Simulation summary

r²SCAN run on Au (Fm-3m), -3% uniaxial strain along [001] (remark: doubtful: the k-mesh, or the interpolation on it, may be too coarse) finished: density = 18.67 g/cm³, mean transverse strain = 1.515 % [expt.: unstrained Au (Fm-3m): density = 19.3 g/cm³ (pure)]
LDA run on monoclinic ordered Sn0.375Si0.375Ge0.25 (#8) finished: calculated band gap = 0.00 eV